{"compound": "Si–V pair (neutral atoms, isolated)", "system": "lowest electronic state found, unrestricted calculation", "method": "scalar-relativistic r2SCAN", "spin-squared expectation value ⟨S²⟩ at 1.6 Å": 3.82, "spin-squared expectation value ⟨S²⟩ at 1.8 Å": 3.98, "spin-squared expectation value ⟨S²⟩ at 2 Å": 4.41}
{"compound": "fluorite CeO2", "system": "Mg_{i}", "method": "r2SCAN with HSE06 band edges", "remark": "a lower state may be missing; a further charge may be stable", "most positive stable charge state [e]": 2, "q_min (lowest stable charge state) [e]": 0.00}
{"compound": "the reaction Mo((CH3)3CN)2(N(CH3)2)2(g) + 7/2 CH3OH(g) → Mo(s) + 4 HN(CH3)2(g) + 7/2 CO(g) + 4 CH4(g)", "method": "ωB97M-V with measured sublimation enthalpies", "remark": "this method missed its lab check", "reaction enthalpy at 298 K [eV]": -0.38}
{"compound": "diamond cubic Si", "space_group": "Fd-3m", "system": "Y_{i}, N↑ − N↓ equivalent to 2 μB at q = +1 and 3 μB at q = 0", "method": "r²SCAN", "remark": "the spin is unsure; such energies were too low in their lab check", "vertical transition energy for radiative electron capture, initial charge state +1 [eV]": 0.12, "vertical defect-to-conduction-band transition energy, initial charge 0 [eV]": 0.21, "vertical emission energy for radiative hole capture at charge state 0 [eV]": 0.56, "vertical photoionization energy for hole emission from charge state +1 [eV]": 0.65}